CaLaCuTe₃(010) (P2₁/m, No. 11), 6.4 Å film
functional: r²SCAN
ionization energy: 4.15 eV

ZrTiPt₂Si₂(010) (Pmc2₁, No. 26), 7.4 Å film
functional: rev-vdW-DF2
WF: 4.19 eV

CrSnO₄ (I4̄m2, No. 119), neutral Sn monovacancy (V_{Sn}), 30-atom cell
functional: HSE06
DOS within ~0.4 eV of EF: 0.013 states/eV per atom
cell spin magnetic moment: 6 μB
maximum local spin moment: 2.034 μB

Mg₆Ga₅N (R3̄c, No. 167), Si-on-Ga substitution (Si_{Ga}) (10-fold site), 1 in 10
functional: GGA-PBEsol
substitution energy: 0.55 eV

Cd3STe2 (P3m1), (11-20) surface, 11.1 Å film
functional: HSE06
theoretical bandgap: 2.01 eV

Mo₃WSe₈ (Imm2, No. 44)
functional: MACE-MPA-0+D3(BJ) (machine-learned potential)
E_form: -0.68 eV/atom

Ti₆Ga₂N (P4/mmm, No. 123)
functional: PET-OMAD-S (machine-learned potential)
cell volume per atom: 14.4 A^3/atom

HfNi7As2 (I4/mmm), (100) surface, 7.4 Å film
functional: r²SCAN-L
DOS within ~0.2 eV of EF: 0.774 states/eV per atom

CsGaBiH(112̄0) (P3m1, No. 156), 13.6 Å film
functional: AM05
theoretical smallest direct gap: 1.112 eV

SnGe3 (P-1), Pb substituting for Sn (next to 2 Ge and 2 Sn), 1 in 8
functional: GGA-PBEsol
DOS within ~0.4 eV of EF: 0.100 states/eV per atom

Cd₂HgZn₃S₆ (Pm, No. 6)
functional: GGA-PBEsol
theoretical maximum gap around the Fermi energy: 0.897 eV
theoretical HOMO-LUMO energy gap ΔEHL: 0.897 eV

ZnVO₃ (P1̄, No. 2)
functional: r²SCAN+rVV10
remark: doubtful
conduction-band effective mass: 4.42 m₀

CaLa₂RhS₆ (R3̄, No. 148)
functional: HSE06
remark: doubtful: it includes the strain energy of another functional's geometry
E_form: -1.65 eV/atom

Fe₅CoPt₄ (Pmmm, No. 47)
functional: PBEsol+DMFT
largest screened d-shell local moment in the paramagnetic phase: 2.676 μB
maximum equal-time d-shell moment: 2.873 μB

Hf₃NbC₂Si₂ (P3m1, No. 156)
functional: GGA-PBEsol
E_form: -0.80 eV/atom

orthorhombic ruthenium diboride, Si-on-Ru substitution (Si_{Ru}), 25% Si
functional: HSE06
DOS within ~0.4 eV of EF: 0.241 states/eV per atom

Ir₄Al₂InSn₃ (Pm, No. 6)
functional: r²SCAN
E_form: -0.41 eV/atom

Ag₁₀In₃SnSb₂ (Pm, No. 6), neutral Sb monovacancy (V_{Sb}) (next to 5 Ag, 2 In and 2 Sn), 32-atom cell, from the pure elements
functional: SOGGA
remark: doubtful: it includes the strain energy of another functional's geometry
formation energy E_f: 1.24 eV

InGaAl₃P₅(100) (Imm2, No. 44), 5.9 Å film
functional: optPBE-vdW
remark: doubtful: it includes the strain energy of another functional's geometry
surface formation energy: 0.99 J/m2

4H(a)-tantalum diselenide
functional: rev-vdW-DF2
DOS within ~0.4 eV of EF: 0.662 states/eV per atom

YFeF6 (Fm-3m), (001) surface, 8.2 Å film
functional: TASK
maximum local spin moment: 4.360 μB

BaAg₂SiSe₂Te₂(110) (Fmm2, No. 42), 7.3 Å film
functional: r²SCAN
surface formation energy: 0.24 J/m2

VSn(101) (I4/mmm, No. 139), 12.4 Å film
functional: r²SCAN
WF: 3.78 eV

FeRh₄Si₂(101̄1) (R3̄m, No. 166), 10.4 Å film
functional: GGA-PBEsol
WF: 4.55 eV

Sc₅Se₄S (I4/m, No. 87)
functional: r²SCAN
lattice constant a: 8.584 Å
lattice parameter c: 5.404 Å

In₄SbTe₃ (I4/mmm, No. 139), Br-on-Te substitution (Br_{Te}) (site 2 of 2), 1 in 12
functional: r²SCAN
DOS within ~0.4 eV of EF: 0.345 states/eV per atom

KCl₃ (potassium trichloride) (P1̄, No. 2), (001) surface, 7.6 Å film
functional: r²SCAN
ionization energy: 7.36 eV

YGa₄Al (Pmma, No. 51)
functional: WC
DOS within ~0.4 eV of EF: 0.359 states/eV per atom

Mn₃P(001) (Cmcm, No. 63), 5.2 Å film
functional: PET-OMat-S (machine-learned potential)
remark: not the ground state
surface formation energy: 2.17 J/m2

Ti₅Si(101̄0) (R32, No. 155), 4.3 Å film
functional: LDA
WF: 3.84 eV

Sn₄Ge₆SiC (Cm, No. 8)
functional: HSE06
DOS within ~0.4 eV of EF: 0.060 states/eV per atom
excess enthalpy over a mechanical mixture of Imm2 Sn₂Ge₃C and Imm2 Sn₂Ge₃Si: 8.867 meV per atom

Mn5Si3-type Y₅Si₃, Zr-on-Y substitution (Zr_{Y}) (8-fold site), 1 in 20
functional: r²SCAN
lattice constant a: 8.431 Å
lattice parameter c: 6.350 Å
average bond length at the dopant site (8 nearest neighbors): 3.000 Å
relative change in mean atomic volume: -1.346 %